DFT results

Crystal  Space group  Functional  Remark  Average altermagnetic splitting ⟨ΔE⟩ from HSE06 [eV]
NiTeO3 (nickel tellurite)  Pnma, orthorhombic  a study of an altermagnet's splitting in HSE06 (with r2SCAN+U's k-mesh correction)  from a coarse k-mesh  0.027
Ni2V4O9  Cc, monoclinic  a test of r2SCAN+U's magnetic order (no splitting calculated)  not an altermagnet  0.000
LiNbO3-type gallium ferrite  R3c, rhombohedral  HSE06  -  0.041
TlCu(CO3)(OH)  P63/m, hexagonal  a test of r2SCAN+rVV10's magnetic order (no splitting calculated)  not an altermagnet  0.000
Sm3FeAlS7  P63, hexagonal  HSE06  -  0.0273
CsNiInF6  Imma  a study of an altermagnet's splitting in HSE06 (with r2SCAN+U's k-mesh correction)  from a coarse k-mesh  0.006
CuV4O11  Cm, monoclinic  a test of r2SCAN+U's magnetic order (no splitting calculated)  not an altermagnet  0.000
MgMoO3  Pnma, orthorhombic  a study of an altermagnet's splitting in HSE06 (with r2SCAN+U's k-mesh correction)  from a coarse k-mesh  0.008
Co2P2O7  C2/m  a test of r2SCAN+U+rVV10's magnetic order (no splitting calculated)  not an altermagnet  0.000
V2F7  C2/c, monoclinic  HSE06  -  0.025
Mn2Sn3O8  C2/m, monoclinic  a test of r2SCAN's magnetic order (no splitting calculated)  not an altermagnet  0.000
Sr2GdRuO6  P21/c, monoclinic  a test of r2SCAN's magnetic order (no splitting calculated)  not an altermagnet  0.000